Simulation summary

PBEsol on HSE06 geometries gives a complex of a Li substitutional on Ga and an Al substitutional on Ga (LiGa–AlGa) in hexagonal GaN (charge -1, spin 1/2, about C1 symmetry, nucleus: Ga with 4 N at 1.93 to 1.96 Å, 1.94 Å from the atom with the most spin, the higher in isotropic coupling's size of 2 such) (remark: the isotropic part lacks core polarization) a gallium-69 contact hyperfine constant of -67.9 MHz and a dipolar hyperfine coupling T(⁶⁹Ga) (A∥ = A_iso + 2T) of 1.58 MHz.